Relaxed structures from a DFT study of these cases:
- Fe on Ga's site with added H near the interface of Si3N4 on the polar faces of GaN
- Fe on Ga's site near the interface of Si3N4 on the polar faces of GaN

They can include metastable forms and reference structures, such as a clean host or a free molecule. Learned potentials proposed many of the starting structures, and made any amorphous part.

A periodic cell (FeGa74H22N146Si50, charge +1, net moment 1 μB), relaxed in r2SCAN:
293
Lattice="11.4786 0 0 -0.4415 11.4701 0 -0.2932 -0.2245 23.9293" pbc="T T T"
H 7.258 10.295 0.025
N 10.166 1.232 0.443
N 0.038 6.63 0.544
N 9.19 4.404 0.689
N 1.694 0.436 0.849
N 7.002 1.966 0.801
N 3.846 2.717 0.836
N 0.767 3.569 0.836
N 6.14 4.982 0.764
N 2.178 8.856 0.823
N 10.547 9.636 0.781
N 4.312 11.094 0.779
N 3.067 5.775 0.861
N 8.313 7.355 0.93
N 5.279 8.078 0.888
N 7.427 10.403 1.014
Ga 8.747 2.5 1.246
Ga 0.407 1.684 1.348
Ga 1.792 7.027 1.35
Ga 10.143 7.839 1.342
Ga 9.241 10.974 1.31
Ga 6.538 0.273 1.442
Ga 3.387 0.905 1.442
Ga 5.699 3.173 1.402
Ga 10.956 4.877 1.417
Ga 4.762 6.262 1.405
Ga 0.852 10.182 1.372
Ga 2.589 4.086 1.458
Ga 7.853 5.56 1.458
Ga 3.932 9.338 1.474
Ga 7.01 8.614 1.559
N 0.359 1.748 3.329
N 8.806 2.504 3.271
N 10.974 4.835 3.341
N 1.7 7.083 3.34
N 10.116 7.849 3.311
N 9.232 10.937 3.298
N 6.548 0.195 3.402
N 3.493 0.952 3.393
N 5.665 3.262 3.365
N 2.577 4.001 3.404
N 7.885 5.551 3.383
N 4.824 6.317 3.379
N 3.929 9.364 3.395
N 0.83 10.124 3.356
N 7.016 8.613 3.467
Ga 1.697 0.466 3.946
Ga 10.101 1.237 3.984
Ga 7.022 1.997 3.95
Ga 3.912 2.738 4.017
Ga 0.81 3.513 3.99
Ga 9.219 4.265 3.978
Ga 6.11 5.03 4.012
Ga 3.034 5.805 3.97
Ga -0.043 6.604 4.009
Ga 8.363 7.334 4.013
Ga 5.241 8.081 4.046
Ga 2.146 8.852 3.983
Ga 10.544 9.648 3.956
Ga 7.469 10.427 4.002
Ga 4.355 11.157 4.041
N 1.71 0.487 5.92
N 7.018 1.987 5.929
N 9.223 4.268 5.936
N 3.028 5.804 5.942
N 2.167 8.859 5.93
N 10.561 9.653 5.937
N 10.104 1.216 5.961
N 3.914 2.75 5.971
N 0.813 3.514 5.953
N 6.123 5.034 5.957
N -0.06 6.589 5.967
N 8.36 7.345 5.966
N 5.242 8.091 5.985
N 7.474 10.412 5.969
N 4.354 11.158 5.991
Ga 0.877 10.168 6.493
Ga 6.568 0.211 6.584
Ga 3.464 0.976 6.604
Ga 0.39 1.734 6.609
Ga 8.772 2.485 6.583
Ga 5.683 3.245 6.583
Ga 2.583 4.024 6.59
Ga 10.984 4.791 6.586
Ga 7.891 5.545 6.551
Ga 4.79 6.296 6.59
Ga 1.724 7.085 6.577
Ga 10.119 7.89 6.589
Ga 7.011 8.62 6.57
Ga 3.916 9.368 6.597
Ga 9.242 10.903 6.597
N 8.769 2.47 8.544
N 5.67 3.232 8.538
N 10.986 4.803 8.544
N 7.87 5.535 8.494
N 4.781 6.28 8.542
N 1.711 7.09 8.527
N 6.983 8.615 8.521
N 3.906 9.353 8.542
N 1.004 10.2 8.469
N 6.532 0.201 8.553
N 3.455 0.978 8.565
N 0.384 1.723 8.592
N 2.572 4.015 8.553
N 10.073 7.925 8.565
H 0.031 9.942 8.625
N 9.198 10.864 8.593
Ga 9.206 4.285 9.13
Ga -0.05 6.608 9.146
Ga 8.282 7.306 9.116
Ga 5.224 8.069 9.141
Ga 10.099 1.212 9.218
Ga 6.991 1.979 9.19
Ga 3.902 2.755 9.213
Ga 0.831 3.518 9.24
Ga 6.114 5.005 9.157
Ga 3.008 5.791 9.196
Ga 2.172 8.832 9.222
Ga 7.372 10.395 9.192
Ga 4.307 11.142 9.173
Ga 1.726 0.484 9.28
Fe 9.987 9.507 9.602
N 8.331 7.368 11.034
N 9.192 4.337 11.052
N 6.13 4.979 11.108
N 2.995 5.799 11.141
N -0.066 6.63 11.061
N 5.234 8.041 11.076
N 4.265 11.09 11.109
N 1.705 0.421 11.247
N 10.052 1.233 11.152
N 6.986 1.958 11.156
N 3.888 2.753 11.168
N 0.822 3.519 11.237
N 2.134 8.831 11.172
N 7.417 10.39 11.166
N 10.522 9.757 11.393
Ga 6.454 0.161 11.723
Ga 8.762 2.567 11.704
Ga 10.957 4.854 11.66
Ga 7.855 5.606 11.726
Ga 4.786 6.246 11.71
Ga 6.981 8.579 11.713
Ga 5.656 3.211 11.782
Ga 1.672 7.046 11.824
Ga 10.075 7.841 11.77
Ga 3.926 9.28 11.758
Ga 3.477 0.963 11.867
Ga 0.346 1.705 11.859
Ga 2.599 4.048 11.929
Ga 0.941 10.11 12.024
Ga 9.071 11.038 11.963
H 3.7 1.099 13.44
H 0.216 1.494 13.393
N 6.099 0.007 13.555
N 8.942 2.947 13.554
N 10.793 5.195 13.588
N 8.079 5.77 13.635
N 5.009 6.098 13.601
N 9.992 7.812 13.646
N 6.979 8.275 13.595
N 1.398 7.126 13.74
N 4.054 8.68 13.741
N 2.947 4.273 13.798
N 5.575 3.128 13.868
N 9.024 -0.015 13.951
H -0.017 4.527 14.01
N 1.562 9.813 13.955
H 6.547 3.381 14.085
Si 9.149 4.568 14.089
H 4.258 9.616 14.13
Si 8.389 7.412 14.164
Si 5.488 7.605 14.201
Si -0.215 6.826 14.28
Si 4.552 4.646 14.361
H 0.448 2.649 14.46
Si 2.381 8.333 14.487
H 9.324 10.963 14.512
Si 5.604 1.334 14.599
Si 6.951 11.171 14.632
Si 8.833 1.722 14.728
N 0.548 3.397 15.15
N 7.258 1.37 15.293
Si 2.173 3.9 15.27
Si 0.889 10.595 15.253
N 1.518 0.801 15.506
N 10.663 10.641 15.675
N 3.368 2.732 15.846
N 9.202 4.32 15.753
N 4.655 0.454 15.907
N 10.099 1.832 15.913
N 5.689 7.643 15.908
N 8.463 7.85 15.863
N 6.584 10.165 15.931
N -0.39 6.781 16.02
N 4.708 4.827 16.088
Si 10.616 3.456 16.181
N 2.801 8.037 16.169
Si -0.103 0.799 16.289
Si 3.017 1.172 16.282
H 9.033 5.103 16.372
N 1.951 5.251 16.395
Si 7.033 8.58 16.451
Si 9.802 7.577 16.907
Si 4.371 7.921 16.906
N 1.282 10.017 16.889
Si 5.268 10.858 16.929
Si 4.537 3.335 16.985
H 6.43 2.062 17.076
Si 3.445 5.388 17.205
Si 0.502 5.745 17.161
Si -0.369 10.189 17.299
N 4.242 9.571 17.531
N 11.077 4.203 17.618
Si 2.505 9.162 17.607
N 5.694 2.356 17.724
H 6.811 6.037 17.843
N 2.589 1.346 17.928
N 10.298 8.909 17.943
N -0.145 0.307 18.005
N 9.397 6.424 18.093
N 4.061 6.692 18.103
N 6.853 0.113 18.175
N 3.492 3.995 18.197
N 7.084 8.76 18.158
H 2.049 0.603 18.345
N 0.606 6.743 18.591
H 8.736 2.133 18.673
Si 7.926 5.982 18.802
Si 2.67 2.724 18.939
Si 7.372 10.354 18.886
N 9.646 2.198 19.122
Si 10.064 3.878 19.059
Si 5.913 1.267 19.157
N 8.357 4.416 19.34
N 2.106 8.845 19.338
Si 10.363 0.677 19.424
Si 10.568 6.504 19.378
N 8.98 10.665 19.506
Si 10.111 9.289 19.65
Si 6.504 8.117 19.727
Si 4.279 6.269 19.829
Si 1.607 7.263 19.946
N 4.978 -0.074 19.953
N 1.299 3.021 19.967
N 3.817 2.292 20.119
N 10.931 4.97 20.08
N 5.431 4.895 20.167
N 2.567 5.853 20.274
N 7.5 6.853 20.254
N 9.9 7.764 20.322
N 4.895 7.916 20.276
N 6.642 9.747 20.322
N 6.403 2.465 20.373
Si 7.119 4.028 20.441
N 2.143 0.314 20.509
Si 1.129 4.648 20.615
N -0.027 9.883 20.602
Si 1.718 10.059 20.588
Si 3.777 0.733 20.797
Si 4.898 3.362 20.756
Si 4.782 9.728 20.807
N 10.991 0.93 21.138
Si 1.132 1.592 21.057
H -0.387 10.696 21.119
Si 8.696 7.367 21.476
H 0.166 8.229 21.524
N 0.707 7.365 21.565
N 3.139 9.872 21.68
Si 7.263 10.09 21.92
N 8.366 0.282 22.148
N 7.368 4.296 22.178
N 0.779 4.827 22.325
N 8.209 8.742 22.328
N 4.52 3.635 22.414
N 9.55 6.023 22.368
N 5.533 10.141 22.408
H 7.563 0.824 22.491
N 4.08 0.936 22.473
Si 9.805 1.256 22.497
N 1.678 2.296 22.54
N 10.124 3.031 22.522
H 5.5 6.12 22.564
Si -0.159 6.234 22.648
Si 8.973 4.393 22.838
Si 5.792 4.721 22.941
Si 3.432 2.405 23.044
Si 0.384 3.35 23.042
Si 4.056 10.825 22.957
H 1.941 8.629 23.729
H 10.178 9.394 23.689
H 7.964 7.285 23.848
H 5.033 7.907 23.797

A periodic cell (FeGa74H22N146Si50, charge -1, net moment 1 μB), relaxed in r2SCAN:
293
Lattice="11.4786 0 0 -0.4415 11.4701 0 -0.2932 -0.2245 23.9293" pbc="T T T"
H 7.251 10.307 0.012
N 10.166 1.23 0.435
N 0.038 6.628 0.536
N 9.188 4.403 0.68
N 1.695 0.433 0.825
N 7 1.965 0.781
N 3.845 2.714 0.834
N 0.768 3.568 0.831
N 6.139 4.978 0.76
N 3.068 5.773 0.843
N 2.178 8.855 0.814
N 10.547 9.635 0.767
N 4.311 11.092 0.774
N 8.312 7.353 0.915
N 5.274 8.074 0.877
N 7.425 10.405 1
Ga 8.742 2.499 1.254
Ga 10.142 7.841 1.342
Ga 9.241 10.971 1.311
Ga 6.538 0.275 1.445
Ga 3.381 0.901 1.449
Ga 0.411 1.679 1.351
Ga 5.701 3.169 1.409
Ga 10.955 4.873 1.418
Ga 4.758 6.26 1.41
Ga 1.795 7.025 1.352
Ga 0.852 10.182 1.373
Ga 2.591 4.088 1.462
Ga 7.853 5.56 1.458
Ga 7.006 8.614 1.546
Ga 3.93 9.336 1.479
N 0.363 1.746 3.318
N 8.804 2.506 3.262
N 10.974 4.833 3.332
N 1.704 7.083 3.328
N 10.117 7.847 3.295
N 0.831 10.124 3.341
N 9.231 10.939 3.282
N 6.544 0.199 3.391
N 3.491 0.951 3.39
N 5.666 3.261 3.364
N 2.579 4.003 3.4
N 7.884 5.549 3.372
N 4.824 6.315 3.374
N 7.012 8.612 3.444
N 3.929 9.365 3.392
Ga 1.695 0.461 3.965
Ga 10.101 1.237 3.987
Ga 7.024 1.995 3.967
Ga 3.912 2.736 4.026
Ga 0.81 3.511 3.998
Ga 9.219 4.269 3.987
Ga 6.113 5.031 4.022
Ga 3.033 5.807 3.984
Ga -0.041 6.604 4.01
Ga 8.361 7.337 4.012
Ga 2.143 8.854 3.993
Ga 10.543 9.648 3.965
Ga 7.466 10.425 4.002
Ga 5.244 8.082 4.052
Ga 4.357 11.157 4.052
N 1.709 0.481 5.921
N 10.105 1.228 5.938
N 7.02 1.985 5.931
N 0.817 3.514 5.949
N 9.224 4.278 5.932
N 3.032 5.805 5.942
N -0.051 6.585 5.943
N 8.352 7.347 5.937
N 2.165 8.862 5.927
N 10.555 9.653 5.913
N 7.464 10.409 5.939
N 3.916 2.749 5.971
N 6.127 5.034 5.958
N 5.242 8.091 5.979
N 4.357 11.16 5.992
Ga 0.852 10.159 6.532
Ga 6.581 0.201 6.609
Ga 3.462 0.971 6.618
Ga 0.387 1.73 6.618
Ga 8.779 2.491 6.596
Ga 5.689 3.246 6.595
Ga 2.584 4.025 6.599
Ga 10.989 4.8 6.597
Ga 7.897 5.564 6.573
Ga 4.794 6.3 6.601
Ga 1.718 7.09 6.587
Ga 10.115 7.887 6.613
Ga 7.021 8.624 6.58
Ga 3.915 9.368 6.607
Ga 9.232 10.906 6.619
N 8.77 2.506 8.542
N 5.678 3.24 8.543
N 11.001 4.798 8.546
N 7.874 5.567 8.505
N 4.786 6.284 8.547
N 1.722 7.094 8.53
N 10.09 7.878 8.508
N 6.995 8.619 8.516
N 3.938 9.352 8.545
N 1.072 10.208 8.458
N 9.168 10.941 8.522
N 6.548 0.193 8.566
N 3.47 0.99 8.57
N 0.395 1.727 8.589
N 2.58 4.02 8.555
H 0.142 9.899 8.828
Ga 9.208 4.31 9.127
Ga -0.077 6.649 9.133
Ga 8.36 7.372 9.13
Ga 5.258 8.074 9.142
Ga 10.09 1.19 9.193
Ga 7.007 1.974 9.185
Ga 3.91 2.763 9.212
Ga 0.828 3.518 9.235
Ga 6.135 5.019 9.156
Ga 3.008 5.801 9.196
Ga 2.198 8.84 9.221
Ga 7.465 10.387 9.206
Ga 4.328 11.147 9.172
Ga 1.73 0.475 9.28
Fe 10.078 9.601 9.68
N 10.05 1.249 11.139
N 9.189 4.342 11.057
N 6.126 4.984 11.11
N 2.994 5.808 11.145
N -0.07 6.644 11.063
N 8.321 7.356 11.058
N 5.239 8.047 11.083
N 4.261 11.1 11.113
N 6.983 1.965 11.16
N 3.889 2.766 11.17
N 0.82 3.53 11.235
N 2.139 8.843 11.179
N 7.394 10.408 11.191
N 1.72 0.441 11.26
Ga 10.952 4.875 11.643
N 10.546 9.793 11.573
Ga 6.455 0.163 11.723
Ga 8.768 2.566 11.695
Ga 7.856 5.614 11.723
Ga 4.787 6.254 11.702
Ga 10.076 7.911 11.748
Ga 6.996 8.59 11.71
Ga 3.926 9.286 11.749
Ga 0.338 1.708 11.842
Ga 5.66 3.221 11.769
Ga 1.66 7.062 11.812
Ga 3.483 0.974 11.858
Ga 2.591 4.057 11.917
Ga 9.103 11.015 11.911
Ga 0.915 10.119 12.025
H 3.779 1.139 13.448
H 0.212 1.527 13.387
N 6.078 -0.004 13.559
N 8.931 2.938 13.558
N 10.788 5.18 13.587
N 8.057 5.75 13.649
N 4.997 6.097 13.603
N 6.977 8.267 13.605
N 1.395 7.124 13.745
N 9.98 7.773 13.652
N 2.94 4.264 13.8
N 4.057 8.671 13.75
N 5.566 3.134 13.865
N 8.994 0.005 13.967
H -0.022 4.509 13.992
N 1.594 9.817 13.98
H 6.538 3.38 14.088
Si 9.141 4.558 14.083
H 4.259 9.61 14.127
Si 8.387 7.392 14.157
Si 5.488 7.601 14.196
Si -0.224 6.816 14.268
Si 4.547 4.642 14.351
H 0.439 2.647 14.453
Si 2.382 8.329 14.485
H 9.296 10.964 14.491
Si 5.564 1.328 14.573
Si 6.932 11.18 14.632
Si 8.809 1.71 14.726
N 0.546 3.38 15.162
N 7.223 1.378 15.295
Si 2.168 3.892 15.266
Si 0.893 10.586 15.259
N 1.508 0.795 15.514
N 10.665 10.629 15.683
N 9.2 4.317 15.754
N 4.636 0.442 15.916
N 10.08 1.826 15.923
N 3.361 2.723 15.851
N 5.685 7.634 15.911
N 8.458 7.842 15.867
N 6.572 10.163 15.933
N -0.389 6.772 16.024
N 4.702 4.819 16.087
Si 10.607 3.447 16.177
N 2.797 8.027 16.18
Si -0.117 0.792 16.279
Si 3.007 1.162 16.286
H 9.042 5.111 16.36
N 1.948 5.239 16.401
Si 7.029 8.576 16.44
Si 9.801 7.572 16.898
Si 4.369 7.914 16.906
N 1.285 10.022 16.909
Si 5.257 10.851 16.922
Si 4.533 3.328 16.979
H 6.408 2.041 17.054
Si 3.444 5.381 17.201
Si 0.497 5.739 17.156
Si -0.368 10.187 17.302
N 4.242 9.562 17.541
N 11.07 4.195 17.619
Si 2.505 9.153 17.606
N 5.691 2.348 17.719
H 6.809 6.036 17.84
N 2.58 1.342 17.934
N 10.3 8.903 17.944
N -0.153 0.305 18.007
N 9.395 6.424 18.094
N 4.061 6.682 18.105
N 6.853 0.108 18.174
N 3.493 3.99 18.2
N 7.082 8.755 18.155
H 2.024 0.606 18.341
H 8.748 2.125 18.637
N 0.605 6.733 18.594
Si 7.925 5.98 18.796
Si 2.665 2.722 18.936
Si 7.369 10.348 18.88
Si 5.915 1.264 19.148
N 9.636 2.193 19.128
Si 10.059 3.874 19.054
N 8.352 4.413 19.335
N 2.106 8.836 19.343
Si 10.359 0.673 19.422
Si 10.565 6.5 19.375
N 8.976 10.659 19.509
Si 10.109 9.284 19.646
Si 6.501 8.114 19.72
Si 4.276 6.264 19.825
N 4.974 -0.073 19.95
Si 1.605 7.255 19.946
N 1.29 3.017 19.964
N 3.803 2.294 20.126
N 10.923 4.965 20.079
N 5.428 4.891 20.165
N 7.498 6.85 20.25
N 2.565 5.847 20.276
N 9.901 7.759 20.322
N 4.894 7.911 20.276
N 6.637 9.744 20.317
N 6.396 2.462 20.368
Si 7.115 4.024 20.437
N 2.14 0.308 20.512
Si 1.121 4.642 20.612
N -0.03 9.879 20.602
Si 1.717 10.053 20.587
Si 3.773 0.733 20.795
Si 4.893 3.359 20.753
Si 4.78 9.728 20.803
N 10.988 0.926 21.137
Si 1.128 1.589 21.055
H -0.389 10.694 21.115
Si 8.694 7.363 21.471
H 0.166 8.224 21.523
N 0.706 7.36 21.565
N 3.138 9.869 21.678
Si 7.261 10.089 21.914
N 8.363 0.28 22.145
N 7.367 4.291 22.172
N 0.774 4.823 22.32
N 8.206 8.741 22.316
N 4.52 3.631 22.411
N 9.547 6.019 22.361
N 5.531 10.141 22.401
H 7.566 0.814 22.513
N 4.079 0.934 22.47
Si 9.804 1.253 22.502
N 1.678 2.296 22.534
N 10.124 3.028 22.515
H 5.502 6.111 22.558
Si -0.162 6.231 22.651
Si 8.972 4.389 22.836
Si 5.791 4.715 22.943
Si 3.431 2.401 23.045
Si 0.383 3.347 23.042
Si 4.054 10.824 22.958
H 1.944 8.628 23.722
H 10.18 9.395 23.676
H 7.963 7.277 23.834
H 5.017 7.899 23.786

A periodic cell (FeGa74H22N146Si50, net moment 2 μB), relaxed in r2SCAN:
293
Lattice="11.4786 0 0 -0.4415 11.4701 0 -0.2932 -0.2245 23.9293" pbc="T T T"
H 7.255 10.302 0.018
N 10.165 1.231 0.44
N 0.037 6.628 0.54
N 9.188 4.403 0.684
N 1.693 0.434 0.837
N 7 1.965 0.791
N 3.845 2.715 0.835
N 0.767 3.567 0.834
N 6.138 4.979 0.761
N 2.176 8.855 0.819
N 10.546 9.635 0.775
N 4.31 11.093 0.776
N 3.066 5.774 0.851
N 8.312 7.353 0.923
N 5.274 8.076 0.881
N 7.425 10.404 1.007
Ga 8.744 2.498 1.251
Ga 10.141 7.84 1.342
Ga 9.24 10.972 1.312
Ga 6.538 0.274 1.444
Ga 3.382 0.903 1.446
Ga 0.408 1.68 1.352
Ga 5.699 3.17 1.405
Ga 10.955 4.874 1.418
Ga 4.759 6.26 1.407
Ga 1.792 7.026 1.351
Ga 0.85 10.182 1.374
Ga 2.589 4.086 1.46
Ga 7.852 5.559 1.457
Ga 3.929 9.337 1.477
Ga 7.006 8.614 1.55
N 0.36 1.745 3.326
N 8.805 2.503 3.268
N 10.973 4.832 3.337
N 1.701 7.084 3.334
N 10.115 7.847 3.304
N 0.829 10.124 3.35
N 9.23 10.937 3.291
N 6.545 0.196 3.396
N 3.49 0.951 3.392
N 5.665 3.26 3.364
N 2.577 4.002 3.402
N 7.883 5.547 3.376
N 4.822 6.315 3.376
N 3.927 9.364 3.394
N 7.012 8.612 3.453
Ga 1.695 0.462 3.96
Ga 10.1 1.234 3.99
Ga 7.022 1.995 3.959
Ga 3.912 2.737 4.021
Ga 0.809 3.51 3.994
Ga 9.218 4.265 3.982
Ga 6.11 5.03 4.015
Ga 3.032 5.805 3.977
Ga -0.043 6.602 4.008
Ga 8.359 7.334 4.009
Ga 5.24 8.081 4.047
Ga 2.142 8.854 3.991
Ga 10.542 9.647 3.964
Ga 7.466 10.425 4.002
Ga 4.355 11.156 4.046
N 1.709 0.481 5.924
N 7.019 1.985 5.93
N 9.223 4.271 5.934
N 3.028 5.804 5.942
N 8.351 7.343 5.946
N 2.163 8.863 5.931
N 10.555 9.65 5.927
N 10.103 1.216 5.955
N 3.915 2.75 5.97
N 0.814 3.512 5.951
N 6.123 5.033 5.956
N -0.056 6.584 5.953
N 5.239 8.089 5.979
N 7.468 10.409 5.953
N 4.355 11.159 5.991
Ga 0.858 10.162 6.525
Ga 6.574 0.205 6.597
Ga 3.464 0.974 6.609
Ga 0.388 1.73 6.616
Ga 8.776 2.486 6.59
Ga 5.686 3.244 6.588
Ga 2.583 4.024 6.594
Ga 10.986 4.793 6.59
Ga 7.892 5.552 6.56
Ga 4.791 6.298 6.595
Ga 1.72 7.088 6.582
Ga 10.112 7.881 6.59
Ga 7.013 8.62 6.572
Ga 3.915 9.368 6.6
Ga 9.234 10.899 6.617
N 8.774 2.485 8.544
N 5.678 3.237 8.539
N 10.995 4.801 8.544
N 7.871 5.547 8.498
N 4.784 6.282 8.544
N 1.716 7.096 8.528
N 10.073 7.881 8.517
N 6.988 8.615 8.515
N 3.933 9.354 8.541
N 1.069 10.219 8.465
N 6.545 0.197 8.559
N 3.476 0.993 8.565
N 0.392 1.725 8.593
N 2.577 4.019 8.554
N 9.184 10.902 8.563
H 0.15 9.933 8.825
Ga 9.208 4.295 9.128
Ga -0.063 6.624 9.138
Ga 8.311 7.332 9.121
Ga 5.244 8.071 9.141
Ga 10.096 1.197 9.208
Ga 7.002 1.976 9.188
Ga 3.912 2.765 9.213
Ga 0.83 3.519 9.238
Ga 6.125 5.012 9.157
Ga 3.008 5.798 9.195
Ga 2.202 8.84 9.22
Ga 7.422 10.389 9.198
Ga 4.323 11.147 9.171
Ga 1.747 0.494 9.279
Fe 10.025 9.492 9.592
N 8.329 7.364 11.046
N 10.053 1.241 11.149
N 9.191 4.341 11.054
N 6.129 4.984 11.109
N 2.994 5.807 11.143
N -0.071 6.644 11.062
N 5.237 8.047 11.079
N 4.265 11.097 11.11
N 6.986 1.963 11.158
N 3.889 2.762 11.169
N 0.821 3.529 11.236
N 2.134 8.841 11.174
N 7.411 10.401 11.178
N 1.713 0.434 11.252
N 10.522 9.78 11.462
Ga 6.459 0.161 11.721
Ga 8.767 2.567 11.699
Ga 10.954 4.87 11.65
Ga 7.857 5.613 11.724
Ga 4.787 6.252 11.706
Ga 6.99 8.588 11.711
Ga 0.344 1.711 11.85
Ga 5.66 3.217 11.776
Ga 1.665 7.058 11.817
Ga 10.075 7.884 11.771
Ga 3.924 9.286 11.754
Ga 3.482 0.969 11.863
Ga 2.596 4.055 11.923
Ga 9.092 11.027 11.947
Ga 0.914 10.116 12.017
H 3.741 1.12 13.443
H 0.221 1.515 13.389
N 6.091 0.002 13.555
N 8.937 2.943 13.556
N 10.79 5.189 13.587
N 8.068 5.761 13.642
N 5.002 6.099 13.602
N 6.978 8.272 13.6
N 1.395 7.125 13.742
N 9.985 7.795 13.656
N 4.054 8.678 13.745
N 2.943 4.269 13.799
N 5.571 3.132 13.866
N 9.011 -0.005 13.959
H -0.02 4.52 13.999
N 1.572 9.815 13.964
H 6.543 3.382 14.087
Si 9.145 4.564 14.085
H 4.257 9.615 14.128
Si 8.387 7.402 14.163
Si 5.487 7.605 14.197
Si -0.22 6.822 14.276
Si 4.549 4.645 14.356
H 0.443 2.649 14.457
Si 2.379 8.333 14.485
H 9.31 10.965 14.507
Si 5.585 1.331 14.585
Si 6.942 11.175 14.631
Si 8.822 1.717 14.727
N 0.547 3.39 15.156
N 7.241 1.374 15.293
Si 2.17 3.897 15.268
Si 0.889 10.591 15.255
N 1.512 0.798 15.509
N 10.663 10.636 15.68
N 3.364 2.728 15.848
N 9.201 4.32 15.753
N 4.646 0.449 15.91
N 10.089 1.83 15.918
N 5.686 7.64 15.909
N 8.459 7.845 15.867
N 6.579 10.165 15.931
N -0.39 6.777 16.023
N 4.705 4.824 16.087
Si 10.611 3.452 16.179
N 2.798 8.033 16.173
Si -0.11 0.797 16.285
Si 3.012 1.167 16.283
H 9.037 5.108 16.366
N 1.949 5.246 16.398
Si 7.03 8.578 16.446
Si 9.801 7.574 16.903
Si 4.368 7.918 16.905
N 1.282 10.02 16.898
Si 5.262 10.855 16.925
Si 4.534 3.332 16.982
H 6.419 2.053 17.065
Si 3.444 5.385 17.203
Si 0.499 5.742 17.159
Si -0.37 10.188 17.301
N 4.241 9.568 17.535
N 11.073 4.199 17.619
Si 2.504 9.159 17.605
N 5.692 2.352 17.721
H 6.81 6.036 17.841
N 2.584 1.344 17.93
N 10.299 8.906 17.944
N -0.149 0.307 18.007
N 9.396 6.424 18.094
N 4.06 6.688 18.104
N 6.852 0.111 18.174
N 3.492 3.993 18.198
N 7.082 8.758 18.157
H 2.036 0.605 18.342
N 0.605 6.738 18.594
H 8.742 2.129 18.655
Si 7.925 5.981 18.799
Si 2.668 2.723 18.937
Si 7.37 10.351 18.883
N 9.641 2.195 19.126
Si 10.061 3.876 19.057
Si 5.913 1.266 19.152
N 8.354 4.415 19.337
N 2.105 8.841 19.34
Si 10.36 0.675 19.423
Si 10.566 6.502 19.377
N 8.977 10.662 19.508
Si 10.109 9.287 19.648
Si 6.501 8.116 19.724
Si 4.277 6.267 19.827
Si 1.605 7.259 19.946
N 4.976 -0.074 19.951
N 1.295 3.019 19.966
N 3.81 2.293 20.121
N 10.927 4.968 20.08
N 5.429 4.893 20.166
N 2.566 5.851 20.275
N 7.498 6.852 20.252
N 9.9 7.762 20.322
N 4.894 7.914 20.276
N 6.639 9.745 20.32
N 6.399 2.463 20.37
Si 7.116 4.026 20.439
N 2.141 0.311 20.51
Si 1.124 4.645 20.614
N -0.029 9.881 20.602
Si 1.717 10.056 20.587
Si 3.775 0.733 20.796
Si 4.895 3.36 20.754
Si 4.78 9.728 20.805
N 10.989 0.928 21.137
Si 1.129 1.59 21.056
H -0.389 10.695 21.117
Si 8.694 7.365 21.474
H 0.166 8.227 21.524
N 0.706 7.362 21.565
N 3.138 9.87 21.679
Si 7.261 10.089 21.918
N 8.364 0.28 22.148
N 7.367 4.293 22.175
N 0.776 4.825 22.323
N 8.206 8.741 22.322
N 4.519 3.633 22.412
N 9.548 6.02 22.365
N 5.531 10.141 22.405
H 7.564 0.818 22.505
N 4.079 0.935 22.471
Si 9.804 1.254 22.5
N 1.677 2.296 22.537
N 10.123 3.029 22.519
H 5.5 6.115 22.561
Si -0.161 6.232 22.65
Si 8.972 4.39 22.837
Si 5.79 4.718 22.942
Si 3.431 2.403 23.044
Si 0.383 3.348 23.042
Si 4.054 10.824 22.958
H 1.941 8.629 23.726
H 10.178 9.394 23.683
H 7.964 7.28 23.841
H 5.022 7.903 23.791
